Relaxed structures from a DFT study of Zn on Al's site next to Zn on Al's site in Al2O3 (R-3c)

They can include metastable forms, forms that only their symmetry keeps from distorting, and reference structures, such as a clean host or a free molecule. Many lattices were held, and may come from another functional. Learned potentials proposed many of the starting structures, and made any amorphous part.

A supercell with the defect (74 Al, 114 O and 2 Zn atoms, charge +1, net moment 3 μB), relaxed in HSE06:
190
Lattice="4.7596 10.9917 -4.3321 7.1393 -9.6178 -4.3321 -11.8989 -1.374 -4.3321" pbc="T T T"
Al -0.001 0.001 -11.071
Al 0 -2.746 -10.591
Al -2.373 1.381 -10.592
Al 2.374 1.373 -10.593
O -3.1 -5.391 -9.766
O -0.725 -1.263 -9.751
O -3.298 0.012 -9.759
O -0.722 1.267 -9.751
O 4.036 1.264 -9.756
O -0.919 -4.121 -9.749
O -3.111 -2.86 -9.733
O 1.651 -2.858 -9.748
O 4.03 -1.267 -9.734
O 1.462 -0.001 -9.747
O 6.215 0.005 -9.739
O -3.108 2.865 -9.747
O 1.655 2.858 -9.747
O -0.92 4.123 -9.749
O -3.117 5.387 -9.744
Al -4.747 -5.507 -8.926
Al 0.01 -5.492 -8.908
Al -2.372 -1.359 -8.924
Al 2.377 -1.376 -8.9
Al 7.139 -1.371 -8.896
Al 0.003 2.746 -8.905
Al -4.762 2.758 -8.912
Al 4.763 2.752 -8.9
Al -2.454 6.868 -8.871
Al -4.76 -8.256 -8.427
Al -2.357 -4.132 -8.436
Al 2.383 -4.12 -8.421
Al -4.759 0.025 -8.428
Al 0.016 0.006 -8.429
Al 4.767 0.001 -8.405
Al 9.52 0.008 -8.408
Al -2.379 4.118 -8.432
Al 2.381 4.107 -8.424
Al -4.784 8.25 -8.423
O -3.834 -9.624 -7.583
O -6.408 -8.353 -7.578
O -1.648 -8.36 -7.586
O -4.022 -6.791 -7.582
O 0.736 -6.762 -7.582
O -6.212 -5.493 -7.572
O -1.444 -5.506 -7.587
O 3.306 -5.487 -7.577
O -3.982 -4.341 -7.599
O 0.731 -4.235 -7.584
O 5.492 -4.228 -7.577
O -6.519 -2.644 -7.589
O -1.656 -2.639 -7.574
O 3.11 -2.636 -7.583
O 7.868 -2.634 -7.579
O 0.926 -1.375 -7.584
O 5.685 -1.372 -7.574
O 10.435 -1.374 -7.582
O -3.775 -1.276 -7.586
O -6.405 -0.127 -7.564
O -1.62 -0.094 -7.592
O 3.112 -0.108 -7.581
O 7.869 -0.112 -7.574
O -4.027 1.502 -7.573
O 0.735 1.491 -7.584
O 5.491 1.486 -7.572
O 10.252 1.489 -7.578
O 3.307 2.743 -7.584
O -6.217 2.753 -7.595
O -1.453 2.758 -7.583
O 8.062 2.752 -7.58
O -4.029 4.023 -7.583
O 0.731 4.011 -7.582
O 5.489 4.01 -7.578
O -6.416 5.609 -7.583
O -1.649 5.611 -7.588
O 3.106 5.601 -7.581
O -3.852 6.875 -7.574
O 0.924 6.857 -7.57
O -6.419 8.132 -7.581
O -1.667 8.12 -7.556
O -4.034 9.722 -7.578
Zn -4.751 -2.763 -6.829
Al -7.146 1.378 -6.766
Al -7.144 -6.869 -6.742
Al -2.367 -6.878 -6.743
Al 2.387 -6.856 -6.725
Al 0.006 -2.753 -6.744
Al 9.52 -2.753 -6.744
Al 4.758 -2.746 -6.744
Al -2.362 1.389 -6.745
Al 2.381 1.374 -6.741
Al 7.147 1.378 -6.738
Al -4.769 5.502 -6.736
Al 0.002 5.484 -6.726
Al 4.759 5.494 -6.74
Al -2.406 9.584 -6.704
Al -4.736 -5.545 -6.295
Al 0.002 -5.501 -6.262
Al 4.763 -5.495 -6.254
Al -7.21 -1.384 -6.282
Al -2.346 -1.36 -6.296
Al 2.375 -1.374 -6.26
Al 7.142 -1.374 -6.251
Al -9.522 2.744 -6.268
Al -4.741 2.775 -6.274
Al 0.009 2.752 -6.257
Al 4.761 2.751 -6.258
Al 7.131 6.867 -6.262
Al 2.402 -9.598 -6.233
Al -2.379 6.864 -6.232
Al 2.375 6.863 -6.246
O 4.042 -9.736 -5.395
O 1.647 -8.131 -5.404
O 6.41 -8.131 -5.414
O -0.921 -6.872 -5.416
O 3.841 -6.851 -5.391
O -3.108 -5.612 -5.415
O 1.648 -5.607 -5.414
O 6.415 -5.608 -5.415
O -0.732 -4.016 -5.418
O 4.028 -4.011 -5.413
O -8.09 -2.76 -5.413
O 1.455 -2.752 -5.42
O 6.218 -2.746 -5.403
O -5.602 -1.611 -5.36
O -10.253 -1.486 -5.415
O -0.722 -1.489 -5.421
O 4.026 -1.486 -5.425
O -7.866 0.108 -5.413
O -3 0.124 -5.426
O 1.65 0.113 -5.418
O 6.416 0.109 -5.399
O -10.438 1.369 -5.421
O -5.732 1.448 -5.436
O -0.907 1.388 -5.409
O 3.838 1.378 -5.414
O -7.871 2.642 -5.422
O -3.11 2.637 -5.406
O 1.656 2.639 -5.418
O 6.41 2.638 -5.409
O -5.485 4.241 -5.42
O -0.729 4.237 -5.418
O 4.029 4.234 -5.419
O -3.298 5.494 -5.415
O 1.456 5.495 -5.412
O 6.213 5.499 -5.419
O -0.726 6.759 -5.41
O 4.025 6.76 -5.42
O 1.649 8.356 -5.418
O 6.398 8.351 -5.417
O 3.841 9.616 -5.416
O -5.489 -4.085 -5.315
O -3.284 -2.714 -5.347
Al 4.76 -8.236 -4.568
Al -2.359 -4.162 -4.555
Al 2.369 -4.126 -4.575
Al -9.523 -0.002 -4.573
Zn -4.735 0.022 -4.611
Al -0.002 0.002 -4.575
Al 4.752 0.005 -4.599
Al -2.378 4.122 -4.566
Al 2.382 4.123 -4.577
Al 4.754 8.24 -4.572
Al 2.382 -6.867 -4.084
Al 4.739 -2.781 -4.109
Al 0.001 -2.748 -4.101
Al -7.158 1.4 -4.111
Al -2.376 1.387 -4.068
Al 2.368 1.378 -4.099
Al 0.001 5.497 -4.084
Al 4.757 5.499 -4.096
Al -4.774 -2.777 -4.039
O 0.912 -4.124 -3.254
O -1.66 -2.858 -3.261
O 3.094 -2.867 -3.253
O 0.72 -1.265 -3.253
O 3.108 2.856 -3.255
O 0.924 4.12 -3.252
O 3.111 5.382 -3.257
O 3.104 -5.38 -3.245
O -4.045 -1.305 -3.185
O -6.264 0.014 -3.204
O -1.456 -0.001 -3.244
O 3.279 -0.001 -3.249
O -3.977 1.293 -3.156
O 0.727 1.262 -3.248
O -1.643 2.871 -3.245
Al -2.347 -1.369 -2.383
Al 2.356 -1.39 -2.411
Al 0.003 2.75 -2.407
Al 0.001 0.007 -1.925

A supercell with the defect (74 Al, 114 O and 2 Zn atoms, charge +1, net moment 1 μB), relaxed in HSE06:
190
Lattice="4.7596 10.9917 -4.3321 7.1393 -9.6178 -4.3321 -11.8989 -1.374 -4.3321" pbc="T T T"
Al -0.003 0.003 -11.069
Al -0.001 -2.745 -10.589
Al -2.373 1.381 -10.597
Al 2.376 1.371 -10.591
O -3.102 -5.387 -9.759
O -3.298 0.017 -9.767
O -0.722 1.266 -9.752
O -0.923 4.108 -9.755
O -0.92 -4.122 -9.747
O -3.111 -2.861 -9.73
O 1.652 -2.858 -9.746
O -0.726 -1.261 -9.749
O 4.03 -1.258 -9.733
O 1.46 0 -9.745
O 6.216 0.009 -9.741
O 4.032 1.266 -9.749
O -3.111 2.864 -9.75
O 1.656 2.858 -9.749
O -3.126 5.382 -9.743
Al -4.754 -5.507 -8.935
Al 0.01 -5.496 -8.907
Al 2.377 -1.373 -8.899
Al 7.14 -1.365 -8.898
Al -2.374 -1.35 -8.921
Al 0.006 2.742 -8.903
Al -4.766 2.757 -8.911
Al 4.764 2.752 -8.9
Al -2.493 6.867 -8.857
Al -4.76 -8.26 -8.43
Al -2.354 -4.126 -8.437
Al 2.382 -4.118 -8.42
Al -4.752 0.025 -8.43
Al 0.016 0.005 -8.426
Al 4.765 0.005 -8.409
Al 9.52 0.01 -8.411
Al -2.383 4.108 -8.442
Al 2.381 4.109 -8.424
Al -4.793 8.259 -8.422
O -3.832 -9.623 -7.583
O -6.408 -8.352 -7.581
O -1.645 -8.361 -7.587
O -4.017 -6.789 -7.588
O 0.736 -6.757 -7.582
O -6.211 -5.497 -7.569
O -1.447 -5.503 -7.586
O 3.308 -5.483 -7.579
O -3.995 -4.332 -7.585
O 0.73 -4.234 -7.584
O 5.492 -4.226 -7.579
O -6.516 -2.662 -7.588
O -1.654 -2.639 -7.574
O 3.11 -2.634 -7.584
O 7.869 -2.632 -7.578
O 0.927 -1.375 -7.582
O 5.686 -1.37 -7.576
O 10.436 -1.373 -7.579
O -3.762 -1.263 -7.598
O -6.401 -0.135 -7.564
O -1.613 -0.09 -7.588
O 3.11 -0.108 -7.579
O 7.869 -0.112 -7.574
O -4.026 1.506 -7.576
O 0.736 1.493 -7.583
O 5.49 1.487 -7.572
O 10.252 1.492 -7.58
O 3.306 2.745 -7.582
O -6.217 2.753 -7.594
O -1.451 2.759 -7.585
O 8.062 2.754 -7.582
O -4.027 4.025 -7.584
O 0.732 4.011 -7.582
O 5.486 4.011 -7.577
O -6.416 5.61 -7.581
O -1.638 5.615 -7.606
O 3.104 5.603 -7.582
O -3.857 6.879 -7.567
O 0.923 6.86 -7.57
O -6.422 8.133 -7.579
O -1.67 8.125 -7.559
O -4.034 9.725 -7.578
Zn -4.74 -2.744 -6.842
Al -7.142 1.373 -6.761
Al -7.152 -6.873 -6.746
Al -2.357 -6.881 -6.743
Al 2.389 -6.855 -6.726
Al 0.006 -2.751 -6.742
Al 9.52 -2.75 -6.744
Al 4.759 -2.743 -6.746
Al -2.362 1.39 -6.748
Al 2.381 1.375 -6.74
Al 7.147 1.38 -6.74
Al -4.771 5.501 -6.733
Al 0.012 5.485 -6.722
Al 4.755 5.493 -6.74
Al -2.396 9.606 -6.711
Al 2.397 -9.59 -6.25
Al -4.731 -5.58 -6.305
Al 0.003 -5.498 -6.261
Al 4.762 -5.494 -6.256
Al -7.199 -1.397 -6.282
Al -2.352 -1.37 -6.296
Al 2.374 -1.373 -6.259
Al 7.143 -1.373 -6.252
Al -9.518 2.745 -6.265
Al -4.741 2.774 -6.273
Al 0.008 2.752 -6.257
Al 4.76 2.751 -6.258
Al 7.124 6.866 -6.263
Al -2.378 6.882 -6.223
Al 2.379 6.868 -6.247
O 4.04 -9.735 -5.397
O 1.648 -8.125 -5.401
O 6.41 -8.128 -5.416
O -0.921 -6.871 -5.417
O 3.842 -6.845 -5.389
O -3.109 -5.616 -5.418
O 1.648 -5.605 -5.416
O 6.415 -5.608 -5.416
O -0.734 -4.014 -5.418
O 4.028 -4.01 -5.413
O -8.095 -2.764 -5.413
O -3.3 -2.728 -5.356
O 1.453 -2.75 -5.419
O 6.217 -2.747 -5.405
O -5.596 -1.673 -5.389
O -10.252 -1.485 -5.415
O -0.727 -1.49 -5.419
O 4.027 -1.487 -5.426
O -7.857 0.101 -5.414
O -3.01 0.122 -5.423
O 1.649 0.114 -5.416
O 6.417 0.108 -5.399
O -10.437 1.369 -5.421
O -5.726 1.446 -5.439
O -0.914 1.386 -5.408
O 3.837 1.377 -5.412
O -7.87 2.638 -5.418
O -3.108 2.638 -5.409
O 1.654 2.638 -5.415
O 6.409 2.637 -5.409
O -5.482 4.244 -5.419
O -0.73 4.241 -5.422
O 4.028 4.234 -5.418
O -3.292 5.499 -5.422
O 1.457 5.496 -5.411
O 6.209 5.498 -5.418
O -0.725 6.761 -5.413
O 4.025 6.759 -5.417
O 1.651 8.356 -5.415
O 6.397 8.352 -5.415
O 3.84 9.617 -5.414
O -5.51 -4.171 -5.25
Al 4.756 -8.236 -4.573
Al -2.365 -4.156 -4.559
Al 2.367 -4.126 -4.575
Al -9.517 0.001 -4.573
Zn -4.75 0.003 -4.622
Al -0.005 0.002 -4.574
Al 4.754 0.005 -4.599
Al -2.377 4.125 -4.568
Al 2.382 4.122 -4.574
Al 4.751 8.24 -4.57
Al 2.379 -6.868 -4.087
Al 4.736 -2.785 -4.112
Al -0.004 -2.748 -4.098
Al -7.143 1.389 -4.101
Al -2.385 1.391 -4.061
Al 2.369 1.375 -4.097
Al 0.003 5.5 -4.083
Al 4.757 5.498 -4.095
Al -4.765 -2.763 -4.034
O 0.91 -4.123 -3.252
O -1.66 -2.86 -3.256
O 3.092 -2.869 -3.254
O 0.719 -1.264 -3.253
O 3.284 -0.006 -3.251
O 3.11 2.855 -3.253
O 0.926 4.122 -3.252
O 3.109 5.382 -3.253
O 3.1 -5.38 -3.245
O -4.038 -1.3 -3.188
O -6.247 0.016 -3.213
O -1.456 0.001 -3.244
O -3.976 1.301 -3.154
O 0.727 1.261 -3.248
O -1.641 2.876 -3.247
Al -2.351 -1.368 -2.383
Al 2.354 -1.39 -2.412
Al 0.004 2.75 -2.41
Al 0 0.007 -1.925
